MnAu2Ag6 (C2/m), (001) surface, 18.1 Å film; EV93; vacuum work function 3.66 eV